r²SCAN gives Zn₂GeS₄ [I4̄, no. 82] a density of 3.81 g cm⁻³, a decomposition energy ΔE_d (compound minus competing phases) of 19 meV per atom and a crystal binding energy relative to isolated atoms of 3.38 eV/atom. r²SCAN gives Pt2Ag4Ga [I4/mmm] a density of 13.05 g cm⁻³, a decomposition energy ΔE_d (compound minus competing phases) of -1 meV per atom, a crystal binding energy relative to isolated atoms of 3.91 eV/atom and a DOS at E_F of 0.23 per eV per atom. r²SCAN gives LuCu₂ScS₄ [P3m1, no. 156] a density of 5.26 g cm⁻³, a decomposition energy ΔE_d (compound minus competing phases) of 4 meV per atom and a crystal binding energy relative to isolated atoms of 5.02 eV/atom. r²SCAN gives BaRu₂O₈ [C2/m, no. 12] a density of 4.31 g cm⁻³, a decomposition energy ΔE_d (compound minus competing phases) of 100 meV per atom, a crystal binding energy relative to isolated atoms of 4.66 eV/atom and a DOS at E_F of 0.57 per eV per atom. r²SCAN predicts that NiMn₃N₄ [Pm3̄m, no. 221] has a density of 6.49 g cm⁻³, a decomposition energy ΔE_d (compound minus competing phases) of 87 meV per atom, a crystal binding energy relative to isolated atoms of 4.54 eV/atom and a DOS at E_F of 0.28 per eV per atom. r²SCAN gives AcSbO3 [R3c] a density of 7.34 g cm⁻³, a decomposition energy ΔE_d (compound minus competing phases) of 97 meV per atom and a crystal binding energy relative to isolated atoms of 5.44 eV/atom. r²SCAN+U predicts that Li₂MnF₆ [R3, no. 146] has a density of 3.18 g cm⁻³ and a decomposition energy ΔE_d (compound minus competing phases) of 29 meV per atom. r²SCAN+U predicts that Ta₂V₄O₉ [P3̄c1, no. 165] has a density of 7.08 g cm⁻³ and a decomposition energy ΔE_d (compound minus competing phases) of 45 meV per atom. r²SCAN+rVV10 gives Ba3Bi2O [Pbam] a density of 6.67 g cm⁻³, a decomposition energy ΔE_d (compound minus competing phases) of 25 meV per atom and a crystal binding energy relative to isolated atoms of 4.11 eV/atom. r²SCAN gives LiMgCuGa [F-43m] a density of 4.47 g cm⁻³, a decomposition energy ΔE_d (compound minus competing phases) of 170 meV per atom, a crystal binding energy relative to isolated atoms of 2.60 eV/atom and a DOS at E_F of 0.28 per eV per atom. r²SCAN predicts that Sc₂AsSe [P6₃/mmc, no. 194] has a density of 4.90 g cm⁻³, a decomposition energy ΔE_d (compound minus competing phases) of -12 meV per atom and a DOS at E_F of 0.54 per eV per atom. r²SCAN+U gives BaPb₃Fe₂Nb₂O₁₂ [Pmn2₁, no. 31] a density of 7.85 g cm⁻³ and a decomposition energy ΔE_d (compound minus competing phases) of 16 meV per atom. r²SCAN gives PbTeO₃ [P2₁/c, no. 14] a density of 6.87 g cm⁻³, a decomposition energy ΔE_d (compound minus competing phases) of 36 meV per atom and a crystal binding energy relative to isolated atoms of 3.90 eV/atom. In experiments on PbTeO3 (plumbotellurite), the density is 7.16 g/cm³ (X-ray). r²SCAN predicts that AcBiO₄ [I4₁/amd, no. 141] has a density of 9.31 g cm⁻³, a crystal binding energy relative to isolated atoms of 4.74 eV/atom and a DOS at E_F of 0.34 per eV per atom. r²SCAN+rVV10 gives MgCdSe₄ [R3̄, no. 148] a density of 5.37 g cm⁻³ and a crystal binding energy relative to isolated atoms of 3.06 eV/atom. r²SCAN predicts that PrOs₂ [P6₃/mmc, no. 194] has a density of 15.21 g cm⁻³, a decomposition energy ΔE_d (compound minus competing phases) of 10 meV per atom and a DOS at E_F of 0.97 per eV per atom. r²SCAN+rVV10 predicts that Nb₂MoC₂Cl₂ [R3̄m, no. 166] has a density of 5.88 g cm⁻³, a decomposition energy ΔE_d (compound minus competing phases) of 207 meV per atom, a crystal binding energy relative to isolated atoms of 6.09 eV/atom and a DOS at E_F of 0.58 per eV per atom. r²SCAN+U predicts that La12Cu6O25 [C2] has a density of 7.07 g cm⁻³ and a decomposition energy ΔE_d (compound minus competing phases) of 43 meV per atom. r²SCAN+U gives NiNbSbO₆ [P4₂nm, no. 102] a density of 6.02 g cm⁻³ and a decomposition energy ΔE_d (compound minus competing phases) of 28 meV per atom. r²SCAN+rVV10 gives HgPt₂Se₂S₂ [P2/m, no. 10] a density of 8.53 g cm⁻³, a decomposition energy ΔE_d (compound minus competing phases) of 54 meV per atom and a crystal binding energy relative to isolated atoms of 3.87 eV/atom. r²SCAN+rVV10 gives ZrTaAsS [P3m1, no. 156] a density of 9.01 g cm⁻³, a decomposition energy ΔE_d (compound minus competing phases) of 71 meV per atom, a crystal binding energy relative to isolated atoms of 6.33 eV/atom and a DOS at E_F of 0.10 per eV per atom. r²SCAN predicts that Lu₂CO [P4/mmm, no. 123] has a density of 11.34 g cm⁻³, a decomposition energy ΔE_d (compound minus competing phases) of 23 meV per atom, a crystal binding energy relative to isolated atoms of 6.73 eV/atom and a DOS at E_F of 0.09 per eV per atom. r²SCAN+rVV10 predicts that TlGe2Te3 [P-31m] has a density of 6.09 g cm⁻³, a decomposition energy ΔE_d (compound minus competing phases) of 43 meV per atom, a crystal binding energy relative to isolated atoms of 3.09 eV/atom and a DOS at E_F of 0.05 per eV per atom. r²SCAN+rVV10 predicts that Si₂Te [Cmcm, no. 63] has a density of 3.93 g cm⁻³, a decomposition energy ΔE_d (compound minus competing phases) of 53 meV per atom, a crystal binding energy relative to isolated atoms of 4.05 eV/atom and a DOS at E_F of 0.08 per eV per atom. r²SCAN predicts that brenkite (Ca₂(CO₃)F₂) has a density of 3.17 g cm⁻³, a decomposition energy ΔE_d (compound minus competing phases) of 10 meV per atom and a crystal binding energy relative to isolated atoms of 5.86 eV/atom. In the lab, it shows a density of 3.126 g/cm³ (brenkite, calculated from X-ray cell). r²SCAN gives MgZnBe₂Te₄ [I4̄, no. 82] a density of 4.82 g cm⁻³, a decomposition energy ΔE_d (compound minus competing phases) of 30 meV per atom and a crystal binding energy relative to isolated atoms of 3.09 eV/atom. r²SCAN gives Y₂WO₆ [P2₁2₁2₁, no. 19] a density of 6.50 g cm⁻³, a decomposition energy ΔE_d (compound minus competing phases) of 16 meV per atom and a crystal binding energy relative to isolated atoms of 7.00 eV/atom. As measured, Y2WO6 (P21/m) has a density of 6630 kg/m³. r²SCAN predicts that PaMnC2 [P4/nmm] has a density of 10.88 g cm⁻³, a crystal binding energy relative to isolated atoms of 6.54 eV/atom and a DOS at E_F of 0.398 per eV per atom. r²SCAN+rVV10 gives Mg₃ZnO₄ [Cm, no. 8] a density of 3.58 g cm⁻³, a decomposition energy ΔE_d (compound minus competing phases) of 98 meV per atom and a crystal binding energy relative to isolated atoms of 4.90 eV/atom. r²SCAN+rVV10 gives Cd5SeS4 [R3m] a density of 4.98 g cm⁻³, a decomposition energy ΔE_d (compound minus competing phases) of 7 meV per atom and a crystal binding energy relative to isolated atoms of 2.93 eV/atom. r²SCAN gives Rb8YBi7O16 [P2] (no spin) a density of 6.07 g cm⁻³ and a crystal binding energy relative to isolated atoms of 3.84 eV/atom. r²SCAN predicts that Ba₂PtTiO₆ [Fm3̄m, no. 225] has a density of 7.91 g cm⁻³, a decomposition energy ΔE_d (compound minus competing phases) of 19 meV per atom and a crystal binding energy relative to isolated atoms of 5.71 eV/atom.